compound; system; functional; remark; result
bare TiN(100); "bis(ethylcyclopentadienyl)ruthenium adsorbed on a full inhibitor layer of iodoethane (bound by EtI → C2H5* + I*; 1.7 per nm²), 1.78 nm² cell"; transition-state theory on rev-vdW-DF2//r2SCAN+rVV10; "not checked against measurements; with estimated vibrations"; "Arrhenius activation energy of molecular desorption at 250 °C 1.48 eV; decadic logarithm of the molecular desorption rate constant in s⁻¹ at 150 °C 0.2; decadic logarithm of the molecular desorption rate constant in s⁻¹ at 250 °C 3.6; decadic logarithm of the molecular desorption rate constant in s⁻¹ at 350 °C 5.9"
non-crystalline HfO₂ with 6.7 surface OH groups per square nanometer; "tetrakis(dimethylamido)hafnium adsorbed on a full inhibitor layer of (3-aminopropyl)triethoxysilane (bound by APTES + H* → SiC7H18NO2* + C2H6O; 1.7 per nm²), less one molecule per cell,, 1.19 nm² surface unit cell"; transition-state theory on r2SCAN+rVV10; "not checked against measurements; one patch of a glass that a learned potential made; the reference layer relaxed to a lower form; with estimated vibrations"; "Arrhenius activation energy of molecular desorption at 250 °C 1.43 eV; base-10 logarithm of the Arrhenius A factor for non-dissociative desorption in s⁻¹ at 250 °C 22.3; decadic logarithm of the molecular desorption rate constant in s⁻¹ at 150 °C 5.2; decadic logarithm of the molecular desorption rate constant in s⁻¹ at 250 °C 8.5; decadic logarithm of the molecular desorption rate constant in s⁻¹ at 350 °C 10.7"
amorphous SiO2 with 4.1 OH per nm², carrying the product of O-H* + Ru(acac)2(CO)2 → O-Ru(acac)(CO)2* + Hacac; reaction Ru(acac)(CO)2* + H2 → RuH(CO)2* + Hacac, surface cell area 1.45 nm², p = 10 Pa; transition-state theory on rev-vdW-DF2//r2SCAN+rVV10; "not checked against measurements; one patch of a glass that a learned potential made; the precursor's own reaction is doubtful; the slab has a lower form"; "Arrhenius activation energy at 250 °C, relative to the adsorbed state 0.75 eV; log10 of the rate constant from the adsorbed state in s⁻¹ at 250 °C 5.0; decadic logarithm of the reverse reaction rate constant, k in s⁻¹, at 250 °C 4.3; Ea for desorption of the gaseous product (Arrhenius, 250 °C) 1.38 eV; log10 of the desorption rate constant of the gaseous product in s⁻¹ at 250 °C 5.1; log10 of the reactive sticking coefficient at 250 °C -5.2"
W (110), bare; "H2 adsorbed on a full inhibitor layer of HCOOH (bound by HCOOH → CHO2* + ½ H2; 7.4 per nm²), 1.48 nm² surface unit cell"; optB88-vdW//r2SCAN+rVV10; r2SCAN+rVV10 missed its lab check on layers' densities and losses; non-dissociative adsorption energy (negative if bound) -0.12 eV
Ru (0001), bare; "reaction HfCp2Me2 → C12H15Hf* + H* (by C-H scission; HfCp2Me2 = bis(cyclopentadienyl)dimethylhafnium) at a full inhibitor layer of acetic acid (bound by AcOH → C2H3O2* + ½ H2; 7.6 per nm²), 1.57 nm² surface unit cell"; optB88-vdW//r2SCAN+rVV10; "not checked against measurements; a surface atom is drawn up, over an unknown barrier; from a constrained structure, not a true saddle; the inhibitors move aside, over an unknown barrier"; "transition-state energy relative to the separated reactants 5.22 eV; ΔE‡ (from the adsorbed state) 5.84 eV; change in transition-state energy on inhibition, inhibited minus uninhibited, most favourable site on each surface 6.19 eV"
Cu (111), bare; "(1-ethyl-1,4-cyclohexadiene)(ethylbenzene)ruthenium adsorbed on a full inhibitor layer of acetic acid (bound by AcOH → C2H3O2* + ½ H2; 6.7 per nm²), less one molecule per cell,, 1.48 nm² surface unit cell"; rev-vdW-DF2//r2SCAN+rVV10; not checked against measurements; non-dissociative adsorption energy (negative if bound) -0.58 eV
wurtzite-type CoO(0001) surface with a bridging OH coverage of 5.7 nm⁻² (model of the native oxide of Co); "reaction [C6H6N]* + MoO2Cl2 → Cl* + [C6H6N]MoO2Cl at a full inhibitor layer of aniline (bound by aniline + OH* → C6H6N* + H2O; 3.6 per nm²), less one molecule per cell,, surface cell area 1.40 nm², p = 10 Pa"; transition-state theory on HSE06-D3(BJ)//r2SCAN+rVV10; "not checked against measurements; an unconfirmed saddle; other bonds change too; with estimated vibrations"; "log10 of the site-normalized net reaction rate in s⁻¹ at 250 °C, with competing channels neglected 2.6; log10 of the site-normalized net reaction rate in s⁻¹ at 400 °C, with competing channels neglected 4.2; log10 of the site-normalized net reaction rate in s⁻¹ at 550 °C, with competing channels neglected 4.1"